DFT results

formula & symmetry & theory & DOS at the Fermi level [per eV per atom] \\
\hline
cubic IrZn$_{7}$ & Fm$\bar{3}$m, No. 225 & r2SCAN meta-GGA & 0.37 \\
orthorhombic W$_{2}$Ru$_{5}$Ir & Amm2, No. 38 & r2SCAN meta-GGA & 0.72 \\
hexagonal Sr$_{2}$Pd$_{3}$Ga & P6$_{3}$/mmc, No. 194 & r2SCAN meta-GGA & 0.52 \\
Cu3Au7 & C2/m & r2SCAN meta-GGA & 0.27 \\